Simulation summary

When the (301) surface of SrNd3Os4Si12 in Imm2 is calculated with DFT-r2SCAN, the γ_surf is 1.51 J/m2.
We ran the Bethe-Salpeter equation (on r2SCAN's bands) on CsMgScSe₂S in Cmcm, orthorhombic (gap: HSE06) and found that its lowest singlet exciton binding energy from the Bethe–Salpeter equation is 0.559 eV, its splitting between the lowest singlet and the lowest bright exciton is 0.000 meV, its E(first non-dark singlet) − E(S_1) is 0.000 meV and its energy of the lowest singlet exciton relative to the lowest triplet is 142.0 meV.
When CsCa₃BiTi₃Ta₂O₁₆ in P1̄, triclinic is calculated with DFT-HSE06, the calculated energy band gap is 3.18 eV.
We ran DFT-r2SCAN on Cs₂NaYH₃F₃ in R3m, rhombohedral and found that its shear modulus μ is 16 GPa and its Young's modulus E is 40 GPa.